Calculated properties

## hydroxylated (-111) face of monoclinic-phase HfO2 bearing 2.3 terminal and 2.3 bridging OH groups per square nanometer, surface Hf atom (bonded to 6 O, and to N of the adsorbate; 1.5 Å below the adsorbate-free surface's top heavy atom; one of 2 alike) beside the adsorbed product of the step O-H* + W(NtBu)2(NMe2)2 → O-W(NtBu)2(NMe2)* + HNMe2, surface coverage 0.76 nm⁻²
r2SCAN ΔSCF on r2SCAN+rVV10 geometries results
remark: its lab check passed, but had no case like this; its calibration, in a metal, may not carry over; the product may have lower forms; less sure for a transition metal in a compound
Hf 4f7/2 BE (vs. E_vac of the adsorbate-free surface, one-point calibration to experiment): 21.33 eV

## bare wurtzite ZnO(10-10), etch step *OH + *OH → *O + H2O(g) (H2O forming from OH and a neighbouring OH; once the site has reacted with 2 HF), 1.34 nm² cell
RPBE//r2SCAN+rVV10 results
remark: not checked against measurements; the initial surface may have a lower form
forward barrier height ΔE‡: 1.60 eV
transition-state energy relative to the adsorbed products: 1.14 eV

## wet-etch step in which aqueous HF2⁻ breaks the Si-N bond of the SiCN cluster model SiF3-NHSi(CH3)3, 3 additional explicit H₂O, etchant at 1 mol L⁻¹, associative reaction path
LC-ωPBE-D3(BJ)/SMD//B3LYP-D4 results
remark: this method missed its lab check; ωB97M-V's Si-N barriers are far below those from measured etch rates
Gibbs energy of activation at 25 °C taken as the largest increase from the reactants or any preceding minimum: 38.6 kJ mol⁻¹
per-bond log10 TST rate (rate in s⁻¹) for 1 M etchant at T = 25 °C: 6.0

## polar orthorhombic (Pca21) ZrO2 with Sc on 6.25% of the cation sites and Cl on 3.12% of the anion sites, stress-free, one quasi-random Zr30Sc2O62Cl2 cell, uniform polarization reversal with oxygen crossing the cation planes, through Pbcm
LDA results
remark: not checked against measurements
switching barrier Eb: 109.6 meV per formula unit
energy difference between the reversed and initial states at fixed dopant positions: 1.8 meV per formula unit
c-axis spontaneous polarization, half the polarization change on switching: 61.8 μC/cm2

## FeSi-type ruthenium monosilicide (P2_13), K(i) center
r2SCAN results
remark: the guest may have taken a host atom's site; this charge state isn't settled
QTAIM charge of the K atom with the defect in the -1 charge state: 0.45 e

## gallium phosphide (GaP), As(Ga) center, spin state with total moment 0 μB for defect charge 0 and 1 μB for defect charge -1
HSE06 results
remark: such energies were too low in their lab check
vertical excitation energy from the defect level to the CBM, initial charge state -1: 0.76 eV
vertical emission energy for recombination of a valence band hole with the defect in charge state -1: 1.50 eV

## MoCl5 on OH/H-terminated Ge(100)-(2×1), one of each per dimer, with the OH groups all on one side of the dimer row, undissociated, 0.78 molecules/nm²
HSE06-D3//r2SCAN+rVV10 results
remark: not checked against measurements; a bond of the surface opens
adsorption energy, negative when adsorption is favourable: -2.14 eV

## amorphous In-Zn oxide (In:Zn = 1:1), interstitial H (charge 0; as H on metal; nearest metals Zn at 1.8 Å, Zn at 1.8 Å, In at 2.9 Å, In at 3.0 Å and Zn at 3.2 Å)
HSE06 results
remark: not checked against measurements; a learned potential made the glass; the structure isn't a minimum in HSE06
½[ε(q+1/q) − ε(q/q−1)], positive if this form is never stable, counting only the hydride at -1: 2.21 eV

## gas–solid reaction 5 Mo(C6H6)2(g) + 3 SiH4(g) → Mo5Si3(s) + 10 C6H6(g) + 6 H2(g)
RPBE//rev-vdW-DF2 results
remark: this method missed its lab check, putting depositions too far uphill
ZPE-uncorrected reaction energy (electronic energies only): -12.23 eV
ΔG_rxn (200 °C, each gas at 1 bar): -17.61 eV
ΔG_rxn (300 °C, each gas at 1 bar): -18.70 eV
ΔG_rxn (400 °C, each gas at 1 bar): -19.79 eV

## amorphous 2:3:1 indium-gallium-zinc oxide, In atom (neighbours O at 2.10, 2.13, 2.16, 2.21, 2.23 and 2.36 Å; nearest metal Ga at 3.03 Å; 4.51 Å from the defect) at an O vacancy with one H 3.0 Å away (charge 0; as H on metal; the missing O was bonded to 2 Ga and 1 Zn; the metals nearest to the vacant site are Zn at 2.1 Å, In at 2.1 Å, In at 2.5 Å, Ga at 3.2 Å and Ga at 3.6 Å)
LAK on r2SCAN geometries results
remark: a learned potential made the glass; this form is never the stable one in HSE06
local s spin magnetization inside the PAW sphere: 0.003 electrons
on-site p spin magnetisation within the PAW radius: 0.001 electrons
local d spin magnetization in the PAW sphere: 0.000 electrons

## H interstitial near the o-Hf0.5Zr0.5O2(100)/a-Al2O3 interface, 1.4 Å into the orthorhombic Hf0.5Zr0.5O2 from interface 1, bonded to 1 O + 1 Zr at charge +1, bonded to 2 Hf + 1 Zr at charge -2
HSE06 results
remark: one site in one model
net spin magnetic moment in charge state -1: 0.00 μ_B
distance from the H atom to its nearest bonded neighbor, Hf, in the -1 charge state: 1.955 Å
IAO partial charge on H (charge state -1): -0.25 e

## bare, unpassivated (001) surface of the C54 polymorph of TiSi2, O atom (bonded to C, and to Si and Ti of the surface) of intact adsorbed HCHO, surface coverage 0.64 nm⁻²
r2SCAN ΔSCF on r2SCAN+rVV10 geometries results
remark: its lab check passed, but had no case like this; the thin slab distorts; the surface is metastable, as it has a lower form
binding energy of the O 1s photoemission line (zero at the Fermi level, calibrated using one measured line): 531.96 eV

## monoclinic ZrO2(-111) hydroxylated to 4.5 bridged OH groups/nm², C atom (bonded to H, O and C, and to O of the surface) of intact adsorbed butanal, surface coverage 0.75 nm⁻²
r2SCAN ΔSCF on r2SCAN+rVV10 geometries results
remark: not checked against measurements; a bond of the surface opens
core-level C 1s binding-energy shift (relative to C bonded to H, O and C in gaseous butanal): -1.33 eV
initial-state part of the C 1s shift (relative to C bonded to H, O and C in gaseous butanal): 0.43 eV
final-state (screening) part of the C 1s shift (relative to C bonded to H, O and C in gaseous butanal): -1.76 eV

## monolayer Si2STe in the SnS structure, Si and S on top, Si and Te at the bottom, zigzag polar variant, lattice held at that of the polar form
LDA results
remark: not checked against measurements; the gap closes away from the polar form, so it's sensitive to the k-mesh; the gap closes, so it's sensitive to the k-mesh
energy difference ΔE relative to the polar phase: 132.91 meV per 4-atom cell

## gaseous CoH(iPr-amd), name: (N,N'-diisopropylacetamidinato)hydridocobalt
PBE0-D3(BJ)//ωB97X-D3(BJ) results
remark: not checked against measurements; a ground state's spin is unsure
adiabatic ionization energy (AIE): 7.13 eV

## silyl-transfer reaction ZnCl2 + Si2Cl6 → Zn(SiCl3)Cl + SiCl4 in the gas phase
transition-state theory with Eckart tunneling on r2SCAN-D4//ωB97X-D3(BJ) results
remark: not checked against measurements
decadic logarithm of the reaction rate constant in cm³ per molecule per second at 100 °C in the high-pressure limit: -34.2
decadic logarithm of the reaction rate constant in cm³ per molecule per second at 200 °C in the high-pressure limit: -30.0
decadic logarithm of the reaction rate constant in cm³ per molecule per second at 300 °C in the high-pressure limit: -27.1
decadic logarithm of the reaction rate constant in cm³ per molecule per second at 400 °C in the high-pressure limit: -25.2